DFT results

[B3LYP-D4/C-PCM] first transition state in the aqueous cleavage of the Si-H bond of Si(GeH3)(OH)2-H (a cluster model of SiGe) by HF2⁻, 3 further explicit waters, etchant at 1 mol/L, associative path; at this point: Si-F forms and 2 H transfers: silicon–hydrogen separation along the bond to the leaving group = 1.475 angstrom, unsigned wavenumber of the imaginary mode = 132 1/cm, interatomic distance r(Si-F) for the developing bond = 2.231 angstrom, angle of the bond being formed to the leaving-group bond = 77 °
[r2SCAN-D4/SMD//B3LYP-D4] the aqueous cleavage of the Ge-O bond of GeCl3-OGeH3 (a cluster model of GeO2) by HCl, 3 further explicit waters, etchant at 1 mol/L, its parts already together, associative path (remark: this method missed its lab check): Δ‡G at 25 °C (greatest increase from the reactants or any preceding local minimum) = 62.8 kJ/mol, log10 of the Eyring rate constant per bond (s⁻¹) at 25 °C and 1 M preassociated etchant = 1.8
[r²SCAN] non-crystalline In–Ga–Zn oxide with [In]:[Ga]:[Zn] = 5:1:3, Zn atom (bonded to 4 O; 3.92 Å from the defect) at an O vacancy (charge 0; the missing O was bonded to 2 In, 1 Ga and 1 Zn; nearest metals Ga at 1.7 Å, Zn at 1.7 Å, In at 2.5 Å, In at 3.0 Å and Ga at 3.5 Å) (remark: such values missed their lab check; a learned potential made the glass): ⁶⁷Zn NMR quadrupolar coupling parameter C_Q = 20.6 MHz, electric-field-gradient (EFG) asymmetry η = 0.82
[PBEsol on HSE06 geometries] 4H-SiC, Zn(Si) defect, 4H polytype, charge +1, spin 3/2, on the hexagonal site of Si, about C3v symmetry, nucleus: Zn with 4 C at 2.06 to 2.08 Å, part of the defect, 2.06 Å from the atom with the most spin (remark: the isotropic part lacks core polarization): a_iso(⁶⁷Zn) = -14.8 MHz, ⁶⁷Zn anisotropic hyperfine constant b (A∥ = a + 2b) = -0.33 MHz